linear response in r2SCAN predicts that Nb4CP3 in P63/mmc (spin-orbit: if heavy) has an electron-phonon coupling λ in r2SCAN, with any correction for spin-orbit coupling of 0.26.
linear response in r2SCAN predicts that Cd4Ag3V7Ti2 in P4/mmm (spin-orbit: if heavy) has an electron-phonon coupling λ in r2SCAN, with any correction for spin-orbit coupling of 1.66.
linear response in r2SCAN gives CaRh2As2 in I4/mmm (spin-orbit: if heavy) an electron-phonon coupling λ in r2SCAN, with any correction for spin-orbit coupling of 0.76.
linear response in r2SCAN predicts that BaCuGe in P63/mmc (spin-orbit: if heavy) has an electron-phonon coupling λ in r2SCAN, with any correction for spin-orbit coupling of 0.45.
linear response in r2SCAN gives Al2NiNb5 in I4/mcm (spin-orbit: if heavy) an electron-phonon coupling λ in r2SCAN, with any correction for spin-orbit coupling of 0.51.
linear response in r2SCAN predicts that Pd4La3 in R-3 (spin-orbit: if heavy) has an electron-phonon coupling λ in r2SCAN, with any correction for spin-orbit coupling of 0.50.
linear response in r2SCAN gives Zr2Sc in P6/mmm (spin-orbit: if heavy) an electron-phonon coupling λ in r2SCAN, with any correction for spin-orbit coupling of 0.87.
linear response in r2SCAN gives NbAlB4 in P6/mmm (spin-orbit: if heavy) an electron-phonon coupling λ in r2SCAN, with any correction for spin-orbit coupling of 0.20.